At the r²SCAN+SOC level, Ca4NSb2(1 0 0) (space group No. 139) (slab thickness = 11.8 Å) shows a density of states within about 0.2 eV of the Fermi energy of 0.554 states/eV per atom.